Si: silicon with 1 As and 1 Sb added, and 3 Si removed, in charge state −1, structure a7e9be was studied in PBEsol, where its energy relative to the starting structure equals -0.48 eV.